DFT-r2SCAN run on χ-Mo5Re24 finished: density of states at the Fermi level with spin-orbit coupling = 0.81 per eV per atom
DFT-r2SCAN run on Ca2MgSn8 (space group P4/mmm, tetragonal) finished: density of states at the Fermi level with spin-orbit coupling = 0.42 per eV per atom
DFT-r2SCAN run on Ag4AuGa (space group Amm2) finished: density of states at the Fermi level with spin-orbit coupling = 0.25 per eV per atom
DFT-r2SCAN run on ZrAu5Zn4 (space group P4/mmm, tetragonal) finished: density of states at the Fermi level with spin-orbit coupling = 0.30 per eV per atom
DFT-r2SCAN run on SrPdSn (space group Pnma, orthorhombic) finished: density of states at the Fermi level with spin-orbit coupling = 0.39 per eV per atom
DFT-r2SCAN run on Ba3Ir4Sn4 (space group I-43m, cubic) finished: density of states at the Fermi level with spin-orbit coupling = 0.62 per eV per atom
DFT-r2SCAN run on PtCu6Zn (space group P4/mmm, tetragonal) finished: density of states at the Fermi level with spin-orbit coupling = 0.29 per eV per atom, cohesive energy with SOC = 3.86 eV atom⁻¹
DFT-r2SCAN run on Co2Sn5 (space group C2/c) finished: density of states at the Fermi level with spin-orbit coupling = 0.51 per eV per atom
r2SCAN+rVV10 run on AgTeSe (space group R3m, rhombohedral) finished: density of states at the Fermi level with spin-orbit coupling = 0.45 per eV per atom
DFT-r2SCAN run on La2Pt5Cu5 (space group Pmmm, orthorhombic) finished: density of states at the Fermi level with spin-orbit coupling = 0.43 per eV per atom, cohesive energy with SOC = 5.08 eV atom⁻¹
DFT-r2SCAN run on PtIn (space group P63/mmc) finished: density of states at the Fermi level with spin-orbit coupling = 0.31 per eV per atom
DFT-r2SCAN run on Na3Ba7Pt2 (space group Cmmm, orthorhombic) finished: density of states at the Fermi level with spin-orbit coupling = 0.71 per eV per atom
DFT-r2SCAN run on Hf2Ni3AuAl2 (space group P3m1, trigonal) finished: density of states at the Fermi level with spin-orbit coupling = 0.23 per eV per atom
r2SCAN+rVV10 run on Ti3AsTe3 (space group P63/m, hexagonal) finished: density of states at the Fermi level with spin-orbit coupling = 0.41 per eV per atom
r2SCAN+rVV10 run on Zr2Te3 (space group R-3c, rhombohedral) finished: density of states at the Fermi level with spin-orbit coupling = 0.57 per eV per atom
DFT-r2SCAN run on Sc4AuC2 (space group Cmcm, orthorhombic) finished: density of states at the Fermi level with spin-orbit coupling = 0.47 per eV per atom
DFT-r2SCAN run on La2Pt4InSn (space group P-3m1, trigonal) finished: density of states at the Fermi level with spin-orbit coupling = 0.52 per eV per atom
DFT-r2SCAN run on SrPtRuO6 (space group P312, trigonal) finished: density of states at the Fermi level with spin-orbit coupling = 0.47 per eV per atom
DFT-r2SCAN run on BaIr2Zn2B (space group P4/mmm, tetragonal) finished: density of states at the Fermi level with spin-orbit coupling = 0.35 per eV per atom
DFT-r2SCAN run on V2Pt9Al (space group P4/mmm) finished: density of states at the Fermi level with spin-orbit coupling = 0.61 per eV per atom, cohesive energy with SOC = 5.51 eV atom⁻¹
DFT-r2SCAN run on HfV5Mo6 (space group Immm, orthorhombic) finished: density of states at the Fermi level with spin-orbit coupling = 0.84 per eV per atom
DFT-r2SCAN run on B2 thorium monoselenide finished: density of states at the Fermi level with spin-orbit coupling = 0.40 per eV per atom
DFT-r2SCAN run on TiRuIrPt (space group Pmmm, orthorhombic) finished: density of states at the Fermi level with spin-orbit coupling = 0.79 per eV per atom, cohesive energy with SOC = 6.26 eV atom⁻¹
r2SCAN+U run on Sr2FeHfO6 (space group Fm-3m, cubic) finished: density of states at the Fermi level with spin-orbit coupling = 0.13 per eV per atom